Calculated properties

When CsAgS₃ [C2/c] (+1% isotropic strain within the (001) plane) is calculated with r2SCAN, the calculated direct gap Eg,dir is 1.909 eV. When YLu2TaO7 [Cmcm] (+2.25% biaxial strain in the (001) plane) is calculated with PBE0, the calculated direct gap Eg,dir is 5.743 eV. We ran r2SCAN on Hf₂N₂O [C2/m] (+2% biaxial strain in (001), no Poisson relaxation) and found that its calculated direct gap Eg,dir is 2.733 eV. When C7H5BrO2 [P21] is calculated with MS-PBEl, the calculated direct gap Eg,dir is 2.644 eV. We ran rev-vdW-DF2 on octahydridosilsesquioxane (Si₂O₃H₂) [R3̄] and found that its calculated direct gap Eg,dir is 6.225 eV. We ran LDA on BaGa₂B₂O₇ [Cmcm] and found that its calculated direct gap Eg,dir is 4.065 eV. We ran GW (G0W0@r2SCAN) on C₄H₁₀N₁₂O₈ [C2/c] (P = 1.5 GPa) and found that its calculated direct gap Eg,dir is 6.190 eV. We ran HSE06+D3(BJ) on C₃H₆N₈ [P1̄] and found that its calculated direct gap Eg,dir is 5.335 eV. When InSeO₃H [P1̄] is calculated with r2SCAN, the calculated direct gap Eg,dir is 2.815 eV. When Mg₄Zn₃CdSe₈ [C2] (uniaxial strain ∥ [001]: +4.5%, transverse dimensions constant) is calculated with HSE06, the calculated direct gap Eg,dir is 2.554 eV, the hole eff. mass (directional harmonic avg.) is 0.470 m0, the elastic strain energy is 12.99 meV/atom and the uniaxial stress (tension positive) is 3.602 GPa. When SrCaPb2Se4 [Imma] is calculated with HSE06, the calculated direct gap Eg,dir is 2.505 eV. When BaLa₂O₄ [Cmcm] (uniaxial strain ε = +1.5% along [100]) is calculated with vdW-DF-C09, the calculated direct gap Eg,dir is 2.606 eV. We ran HSE03 on Ag₃CuSe₂ [R32] (-1.5% isotropic strain within the (112̄0) plane) and found that its calculated direct gap Eg,dir is 0.623 eV, its elastic strain energy is 2.647 meV/atom and its mean in-plane normal stress in the tension-positive convention is -1.322 GPa. We ran MS1 on Mg₅HgSSe₅ [R3] and found that its calculated direct gap Eg,dir is 2.342 eV. When Zn₄Si₃GeO₁₂ [P1̄] (P = 2.5 GPa) is calculated with HSE06, the calculated direct gap Eg,dir is 5.418 eV. We ran HLE16 on Ba2AgLiTe2F2 [P-4m2] and found that its calculated direct gap Eg,dir is 3.143 eV.